Calculated properties

r²SCAN run on NiCoSe2 (P-3m1), no spin finished: density = 7.71 g/cm³, cohesive energy = 3.79 eV/atom, states at Fermi level = 0.774 per eV per atom
r²SCAN+rVV10 run on α-BaCu2Se2 finished: density = 6.59 g/cm³, energy above competing phases = -6 meV/atom, cohesive energy = 4.24 eV/atom
r²SCAN+U run on triclinic La2CrO2Cl4 (P-1, #2) finished: density = 4.24 g/cm³, energy above competing phases = 61 meV/atom
r²SCAN run on tetragonal CsNa4Pt (I4/mcm, #140) finished: density = 2.89 g/cm³, energy above competing phases = 78 meV/atom, cohesive energy = 1.81 eV/atom, states at Fermi level = 0.44 per eV per atom
r²SCAN run on trigonal CsPb3O6 (P-31m, #162) finished: density = 6.27 g/cm³, energy above competing phases = 37 meV/atom, cohesive energy = 3.70 eV/atom, states at Fermi level = 0.13 per eV per atom
r²SCAN run on orthorhombic AcSI (Pnma, #62) finished: density = 6.71 g/cm³, energy above competing phases = 28 meV/atom, cohesive energy = 4.82 eV/atom
r²SCAN run on hexagonal YAuGe (P63mc, #186) finished: density = 9.48 g/cm³, energy above competing phases = -101 meV/atom, cohesive energy = 4.73 eV/atom, states at Fermi level = 0.132 per eV per atom
r²SCAN+U run on triclinic Li3Cr2O5 (P1, #1) finished: density = 4.01 g/cm³, energy above competing phases = 23 meV/atom
r²SCAN run on Np2Zr3Si4 (P21) finished: density = 7.76 g/cm³, energy above competing phases = 109 meV/atom, cohesive energy = 5.65 eV/atom, states at Fermi level = 0.65 per eV per atom
r²SCAN run on petedunnite (CaZnSi2O6) (C2/c) finished: density = 3.85 g/cm³, energy above competing phases = 10 meV/atom, cohesive energy = 5.87 eV/atom
GGA-PBE run on hexagonal Zr2Ti3Sn4 (P63/mcm, #193) finished: density = 7.17 g/cm³, energy above competing phases = 33 meV/atom, cohesive energy = 4.97 eV/atom, states at Fermi level = 0.63 per eV per atom
r²SCAN run on orthorhombic MoZnB (Cmcm, #63) finished: density = 8.19 g/cm³, cohesive energy = 4.68 eV/atom, states at Fermi level = 0.36 per eV per atom
r²SCAN run on tetragonal Mn2Th4Sb3N4 (I4/mmm, #139) finished: density = 8.52 g/cm³, energy above competing phases = -59 meV/atom, cohesive energy = 5.83 eV/atom, states at Fermi level = 0.16 per eV per atom
r²SCAN run on tetragonal UMn2Si2 (I4/mmm, #139) finished: density = 8.07 g/cm³, energy above competing phases = -78 meV/atom, cohesive energy = 4.73 eV/atom, states at Fermi level = 0.38 per eV per atom
r²SCAN run on Re5RuB2 (Cm) finished: density = 17.87 g/cm³, energy above competing phases = 12 meV/atom, cohesive energy = 7.26 eV/atom, states at Fermi level = 0.42 per eV per atom
r²SCAN+rVV10 run on NaCrBr3 (C2/c) finished: density = 4.19 g/cm³, energy above competing phases = 49 meV/atom, cohesive energy = 3.13 eV/atom
r²SCAN run on orthorhombic Lu2MnPd2 (Immm, #71) finished: density = 10.23 g/cm³, cohesive energy = 4.71 eV/atom, states at Fermi level = 0.544 per eV per atom
GGA-PBE run on ErRu2Ge2 (I4/mmm) finished: density = 9.62 g/cm³, energy above competing phases = -42 meV/atom, states at Fermi level = 0.54 per eV per atom
r²SCAN run on SrCuP (P63/mmc) finished: density = 4.87 g/cm³, energy above competing phases = -124 meV/atom, cohesive energy = 3.98 eV/atom, states at Fermi level = 0.05 per eV per atom
r²SCAN+rVV10 run on orthorhombic cesium tin iodide (Cmcm, #63) finished: density = 4.81 g/cm³, energy above competing phases = 15 meV/atom, cohesive energy = 2.78 eV/atom
r²SCAN run on rhombohedral PaZrAs2 (R-3m, #166) finished: density = 8.77 g/cm³, cohesive energy = 5.71 eV/atom, states at Fermi level = 0.714 per eV per atom
r²SCAN run on LiFe2N2 (P-4m2) finished: density = 4.89 g/cm³, energy above competing phases = 216 meV/atom, cohesive energy = 4.19 eV/atom
r²SCAN run on monoclinic Na2CrSe2 (C2/m, #12) finished: density = 3.46 g/cm³, cohesive energy = 3.15 eV/atom
r²SCAN run on LiEuN (P42/mmc) finished: density = 5.82 g/cm³, energy above competing phases = 11 meV/atom, cohesive energy = 3.62 eV/atom, states at Fermi level = 0.25 per eV per atom
r²SCAN run on Na5InS4 (P21212) finished: density = 2.44 g/cm³, cohesive energy = 3.16 eV/atom
r²SCAN+U run on monoclinic Bi2CoFeO6 (Cm, #8) finished: density = 7.82 g/cm³, energy above competing phases = 29 meV/atom
r²SCAN run on cubic WRu2Zn (Fm-3m, #225) finished: density = 13.36 g/cm³, cohesive energy = 5.68 eV/atom, states at Fermi level = 0.11 per eV per atom
r²SCAN+U run on orthorhombic BaFeO2 (Cmcm, #63) finished: density = 5.42 g/cm³, energy above competing phases = 52 meV/atom
r²SCAN run on monoclinic Li2OsTaO6 (Pc, #7) finished: density = 7.86 g/cm³, cohesive energy = 5.84 eV/atom
r²SCAN run on RbCr2NS2 (P4/mmm) finished: density = 4.09 g/cm³, cohesive energy = 4.04 eV/atom, states at Fermi level = 0.42 per eV per atom
GGA-PBE run on rhombohedral CsFe2O3Cl (R3m, #160) finished: density = 3.05 g/cm³, energy above competing phases = 79 meV/atom, cohesive energy = 4.46 eV/atom
r²SCAN run on orthorhombic Pa2Mo2O11 (Pmm2, #25) finished: density = 3.86 g/cm³, energy above competing phases = 80 meV/atom, cohesive energy = 6.46 eV/atom